Computed values

r2SCAN run on RbKPb2I6 (space group R3), neutral K interstitial, 30-atom cell (remark: doubtful) finished: net spin magnetisation per cell = 0.333 μ_B, maximum site-projected spin moment = 0.039 μ_B
TM run on tetragonal Nb₄Co₅Sb₅ (space group I4̄), Sb_Co× center (7-fold site), 28 atoms per supercell (remark: doubtful: the moment doesn't fit the electron count, so bands are partly filled on this k-mesh) finished: net spin magnetisation per cell = 0.859 μ_B, maximum site-projected spin moment = 0.179 μ_B
revM11 run on H2Cu3O2F4 (space group P21/c), neutral Cu vacancy (site 2 of 2), 44-atom cell (remark: not the ground state) finished: net spin magnetisation per cell = 11 μ_B, maximum site-projected spin moment = 1.117 μ_B
rev-vdW-DF2+SOC run on AgNCO (space group P21/m), Ni substituting for Ag, 1 in 8 finished: net spin magnetisation per cell = 0.997 μ_B, maximum site-projected spin moment = 0.822 μ_B, highest atom-resolved orbital moment mL in absolute value = 0.101 μ_B
r2SCAN run on tetragonal ordered Hg₀.₂Zn₀.₈Te (space group I4̄m2), Va_Zn× center (site 1 of 2), 30 atoms per supercell (remark: doubtful: the moment doesn't fit the electron count, so bands are partly filled on this k-mesh) finished: net spin magnetisation per cell = 1.185 μ_B, maximum site-projected spin moment = 0.112 μ_B
r2SCAN+D3(BJ) run on Ga6P2As3Sb (space group Pmm2), neutral P vacancy, 24-atom cell (remark: doubtful) finished: net spin magnetisation per cell = 0.111 μ_B, maximum site-projected spin moment = 0.012 μ_B
r2SCAN run on rhombohedral V₂CrGaO₆ (space group R3), neutral vanadium antisite on the Cr site, 40 atoms per supercell finished: net spin magnetisation per cell = 5 μ_B, maximum site-projected spin moment = 2.437 μ_B
r2SCAN run on tetragonal Na₄UO₅ (space group I4/m), Naᵢ× center, 40 atoms per supercell finished: net spin magnetisation per cell = 1 μ_B, maximum site-projected spin moment = 0.288 μ_B